Calculated properties

| Crystal | Symmetry | Theory | Result |
|---|---|---|---|
| geigerite (Mn<sub>5</sub>(HAsO<sub>4</sub>)<sub>2</sub>(AsO<sub>4</sub>)<sub>2</sub>·10H<sub>2</sub>O) | - | r²SCAN+U | 300 K effective density of valence-band states N<sub>V</sub> 1.7e+20 cm⁻³; valence-band separation E<sub>v1</sub> − E<sub>v2</sub> within the VBM spin channel 0.20 eV; magnitude of the VBM offset between spin channels 0.04 eV |
| C<sub>6</sub>H<sub>10</sub>CuLi<sub>2</sub>O<sub>11</sub> | P-1, No. 2 | r²SCAN+rVV10 | 300 K effective density of valence-band states N<sub>V</sub> 2e+21 cm⁻³; valence-band separation E<sub>v1</sub> − E<sub>v2</sub> within the VBM spin channel 0.00 eV; magnitude of the VBM offset between spin channels 0.01 eV |
| NpBrCl<sub>4</sub> | P-1, No. 2 | r²SCAN+rVV10 | 300 K effective density of valence-band states N<sub>V</sub> 3.7e+20 cm⁻³; valence-band separation E<sub>v1</sub> − E<sub>v2</sub> within the VBM spin channel 0.01 eV; magnitude of the VBM offset between spin channels 0.31 eV |
| NiZn<sub>2</sub>SeO<sub>6</sub> | C2/c, No. 15 | r²SCAN+U | 300 K effective density of valence-band states N<sub>V</sub> 1e+20 cm⁻³; valence-band separation E<sub>v1</sub> − E<sub>v2</sub> within the VBM spin channel 0.00 eV; magnitude of the VBM offset between spin channels 0.57 eV |
| TiNiMg<sub>30</sub>O<sub>32</sub> | P4/mmm, No. 123 | r²SCAN+U | 300 K effective density of valence-band states N<sub>V</sub> 2.3e+20 cm⁻³; valence-band separation E<sub>v1</sub> − E<sub>v2</sub> within the VBM spin channel 1.21 eV; magnitude of the VBM offset between spin channels 1.02 eV |
| K<sub>5</sub>CmMo<sub>4</sub>O<sub>16</sub> | P2/m, No. 10 | r2SCAN | 300 K effective density of valence-band states N<sub>V</sub> 6.5e+20 cm⁻³; valence-band separation E<sub>v1</sub> − E<sub>v2</sub> within the VBM spin channel 0.06 eV; magnitude of the VBM offset between spin channels 0.60 eV |
| Li7Nb8O24 | P1 | r2SCAN | 300 K effective density of valence-band states N<sub>V</sub> 8.2e+20 cm⁻³; valence-band separation E<sub>v1</sub> − E<sub>v2</sub> within the VBM spin channel 0.01 eV; magnitude of the VBM offset between spin channels 0.03 eV |
| KTcS<sub>2</sub>O<sub>8</sub> | R-3, No. 148 | r2SCAN | 300 K effective density of valence-band states N<sub>V</sub> 6.7e+20 cm⁻³; magnitude of the VBM offset between spin channels 0.78 eV |
| K<sub>2</sub>Co<sub>3</sub>(SO<sub>4</sub>)<sub>3</sub>(OH)<sub>2</sub>·2H<sub>2</sub>O | Cmc2<sub>1</sub>, No. 36 | r²SCAN+U | 300 K effective density of valence-band states N<sub>V</sub> 9.2e+20 cm⁻³; valence-band separation E<sub>v1</sub> − E<sub>v2</sub> within the VBM spin channel 0.00 eV; magnitude of the VBM offset between spin channels 0.02 eV |
| PaKI<sub>6</sub> | C2/m, No. 12 | r²SCAN+rVV10 | 300 K effective density of valence-band states N<sub>V</sub> 4.7e+19 cm⁻³; energy spacing of the two uppermost valence bands 0.15 eV |
| MnMgO<sub>3</sub> ilmenite | - | r²SCAN+U | 300 K effective density of valence-band states N<sub>V</sub> 5e+20 cm⁻³; valence-band separation E<sub>v1</sub> − E<sub>v2</sub> within the VBM spin channel 0.11 eV; magnitude of the VBM offset between spin channels 0.41 eV |
| PuCe<sub>3</sub>O<sub>4</sub>Cl<sub>4</sub> | P4mm, No. 99 | r²SCAN+U | 300 K effective density of valence-band states N<sub>V</sub> 1e+21 cm⁻³; valence-band separation E<sub>v1</sub> − E<sub>v2</sub> within the VBM spin channel 0.14 eV |
| (NH<sub>4</sub>)<sub>2</sub>Mn<sub>3</sub>(P<sub>2</sub>O<sub>7</sub>)<sub>2</sub>·2H<sub>2</sub>O | P2<sub>1</sub>/c, No. 14 | r²SCAN+U+rVV10 | 300 K effective density of valence-band states N<sub>V</sub> 1.9e+21 cm⁻³; valence-band separation E<sub>v1</sub> − E<sub>v2</sub> within the VBM spin channel 0.00 eV; magnitude of the VBM offset between spin channels 0.09 eV |
| TiSmO<sub>3</sub> | Pnma, No. 62 | r²SCAN+U | 300 K effective density of valence-band states N<sub>V</sub> 9.2e+20 cm⁻³; valence-band separation E<sub>v1</sub> − E<sub>v2</sub> within the VBM spin channel 0.00 eV |
| CrAgLi<sub>4</sub>Cl<sub>8</sub> | Cmmm, No. 65 | r²SCAN+U | 300 K effective density of valence-band states N<sub>V</sub> 4.2e+20 cm⁻³; valence-band separation E<sub>v1</sub> − E<sub>v2</sub> within the VBM spin channel 0.02 eV; magnitude of the VBM offset between spin channels 0.00 eV |
| UAg<sub>2</sub>Tl<sub>2</sub>Se<sub>4</sub> | C2/m, No. 12 | r²SCAN+rVV10 | 300 K effective density of valence-band states N<sub>V</sub> 1.4e+20 cm⁻³; valence-band separation E<sub>v1</sub> − E<sub>v2</sub> within the VBM spin channel 0.26 eV; magnitude of the VBM offset between spin channels 0.56 eV |
| monoclinic Pb$_{2}$InNpCl$_{8}$ | P2/m, no. 10 | r²SCAN+rVV10 | 300 K effective density of valence-band states N<sub>V</sub> 7.5e+20 cm⁻³; valence-band separation E<sub>v1</sub> − E<sub>v2</sub> within the VBM spin channel 0.07 eV; magnitude of the VBM offset between spin channels 0.75 eV |
| PuAgRbCl<sub>6</sub> | P-31c, No. 163 | r²SCAN+rVV10 | 300 K effective density of valence-band states N<sub>V</sub> 6.6e+20 cm⁻³; valence-band separation E<sub>v1</sub> − E<sub>v2</sub> within the VBM spin channel 0.00 eV; magnitude of the VBM offset between spin channels 0.11 eV |
| UCsCl<sub>4</sub> | C2/c, No. 15 | r²SCAN+U | 300 K effective density of valence-band states N<sub>V</sub> 6.9e+19 cm⁻³; valence-band separation E<sub>v1</sub> − E<sub>v2</sub> within the VBM spin channel 0.09 eV; magnitude of the VBM offset between spin channels 2.26 eV |
| V<sub>2</sub>OF<sub>5</sub> | P1, No. 1 | r²SCAN+U | 300 K effective density of valence-band states N<sub>V</sub> 5.4e+20 cm⁻³; valence-band separation E<sub>v1</sub> − E<sub>v2</sub> within the VBM spin channel 0.03 eV; magnitude of the VBM offset between spin channels 2.77 eV |
| MnP<sub>2</sub>O<sub>7</sub> | P-1, No. 2 | r²SCAN+U | 300 K effective density of valence-band states N<sub>V</sub> 2.7e+20 cm⁻³; valence-band separation E<sub>v1</sub> − E<sub>v2</sub> within the VBM spin channel 0.01 eV; magnitude of the VBM offset between spin channels 0.10 eV |
| BaMn3(PO4)3 | Imma | r²SCAN+U | 300 K effective density of valence-band states N<sub>V</sub> 9.7e+19 cm⁻³; valence-band separation E<sub>v1</sub> − E<sub>v2</sub> within the VBM spin channel 0.00 eV; magnitude of the VBM offset between spin channels 1.35 eV |
| Na4Np3PuS8 | R-3m | r2SCAN | 300 K effective density of valence-band states N<sub>V</sub> 7.1e+19 cm⁻³; valence-band separation E<sub>v1</sub> − E<sub>v2</sub> within the VBM spin channel 0.00 eV; magnitude of the VBM offset between spin channels 2.26 eV |
| SrCrP<sub>2</sub>O<sub>8</sub> | P-1, No. 2 | r²SCAN+U | 300 K effective density of valence-band states N<sub>V</sub> 1.7e+20 cm⁻³; valence-band separation E<sub>v1</sub> − E<sub>v2</sub> within the VBM spin channel 0.11 eV; magnitude of the VBM offset between spin channels 0.18 eV |